Calculated properties

Q: What does HSE06 hybrid DFT give for TaNi4Al5 [No. 123]?
A: The D(E) averaged from about 0.2 eV below to about 0.2 eV above E_F is 0.229 states/eV per atom.

In experiments on unstrained RuSi (FeSi type, P213), the density is 8.25 g/cm³.
Task: estimate the HSE06 hybrid DFT result for FeSi-type RuSi [No. 198] (+2.4% [110] uniaxial strain).
Answer: density 8.252 g/cc, average nearest-neighbor distance 2.368 Å, min. Si–1NN distance 2.355 Å, longest Si–neighbour distance in the first coordination sphere 2.986 Å and strain averaged over the two transverse directions -0.596 %

Q: What does r2SCAN meta-GGA give for Ca2PdIrIn [No. 59] (Pmmn site ordering, fraction of unlike pairs = 0%)?
A: The heat of formation is -0.66 eV atom⁻¹.

Task: estimate the r2SCAN meta-GGA result for Sn4N2TeSe [P-6m2].
Answer: heat of formation 0.35 eV atom⁻¹

Q: What does PBEsol+DMFT give for CrFe5In2 [No. 139]?
A: The long-time d-shell moment in the paramagnet (maximum over sites) is 2.084 μ_B and the largest instantaneous d-electron local moment is 2.466 μ_B.

Q: What does DFT (PBEsol) give for Ti3Co2Cu2 [No. 139] (at p = 9 GPa) (remark: doubtful)?
A: The magnetization M is 0.04 Bohr magnetons per atom.

Q: What does DFT (PBEsol) give for Cr3Au5 [No. 65] ((001) biaxial strain, ε = -1.5%) (remark: not the ground state)?
A: The longest Cr–neighbour distance in the first coordination sphere is 3.145 Å and the ε_⊥ (normal to the (001) plane) is 1.825 %.

Q: What does PBEsol+SOC give for CrCo3 [No. 139] (remark: doubtful)?
A: The D(E) averaged from about 0.2 eV below to about 0.2 eV above E_F is 1.248 states/eV per atom, the largest atomic spin magnetic moment is 0.957 μ_B and the maximum absolute m_orb over all atomic sites is 0.040 μ_B.